r2SCAN meta-GGA run on Mo3Si4Zr2 in P21/c finished: 4d orbital population per Zr atom (occupied states) = 3.2, centroid of the occupied Zr 4d PDOS (EF = 0) = -2.95 eV, 4d orbital population per Mo atom (occupied states) = 5.5, centroid of the occupied Mo 4d PDOS (EF = 0) = -2.96 eV, 3p orbital population per Si atom (occupied states) = 2.8, centroid of the occupied Si 3p PDOS (EF = 0) = -4.12 eV
r2SCAN meta-GGA run on Ge2Pd2PtRh in Pmc21 finished: 4d orbital population per Rh atom (occupied states) = 8.4, centroid of the occupied Rh 4d PDOS (EF = 0) = -2.33 eV, 4d orbital population per Pd atom (occupied states) = 9.3, centroid of the occupied Pd 4d PDOS (EF = 0) = -3.36 eV, 5d orbital population per Pt atom (occupied states) = 9.0, centroid of the occupied Pt 5d PDOS (EF = 0) = -3.98 eV
r2SCAN meta-GGA run on BrHoO4W in P-1 finished: 5d orbital population per Ho atom (occupied states) = 1.2, occupied Ho 5d band centre relative to the VBM = -3.93 eV, 5d orbital population per W atom (occupied states) = 3.1, occupied W 5d band centre relative to the VBM = -5.27 eV, 2p orbital population per O atom (occupied states) = 4.8, occupied O 2p band centre relative to the VBM = -3.76 eV
r²SCAN+rVV10 run on C10H12CdCl2CuN4O7 in P-1 finished: 2p orbital population per O atom (occupied states) = 4.9, occupied O 2p band centre relative to the VBM = -3.81 eV, 2p orbital population per N atom (occupied states) = 3.2, occupied N 2p band centre relative to the VBM = -4.86 eV, 1s orbital population per H atom (occupied states) = 0.5, occupied H 1s band centre relative to the VBM = -6.56 eV